| Crystal | Space group | System | Method | ΔEf [eV atom⁻¹] |
|---|---|---|---|---|
| tetragonal CrBa4Se5 | P4/nmm | - | r2SCAN+rVV10 | -2.04 |
| LiMnCuGe | F-43m | - | DFT-r2SCAN | -0.17 |
| orthorhombic Fe2Li5N4 | I222 | - | DFT-r2SCAN | -0.48 |
| tetragonal PdK2I4 | P4/mmm | - | DFT-PBEsol | -0.92 |
| tetragonal TiEuO3 | - | - | DFT-HSE06 | -3.25 |
| monoclinic Mn4CsO8 | C2/m | - | r2SCAN+U | -1.94 |
| tetragonal VZrTe | P4/nmm | - | r2SCAN+rVV10 | -0.51 |
| orthorhombic Co3FeP4 | Pmc21 | - | DFT-PBE | -0.63 |
| orthorhombic RhCoNb2B2 | Pmc21 | - | DFT-r2SCAN | -0.55 |
| monoclinic ThTl2Cl6 | P21/c | - | DFT-PBE | -1.75 |
| orthorhombic MnSr4O5 | Pmn21 | - | r2SCAN+U | -2.81 |
| orthorhombic Ag2BaO4 | Cmmm | - | r2SCAN+rVV10 | -1.02 |
| monoclinic Co2RbO4 | Cc | - | r2SCAN+U | -1.18 |
| rhombohedral Na2PbC2O6 | R-3 | - | DFT-r2SCAN | -1.68 |
| Re2FeB2 | Immm | no spin | DFT-r2SCAN | -0.17 |
| tetragonal Pt9Ru3Cr4 | I4/mmm | - | DFT-PBE | -0.18 |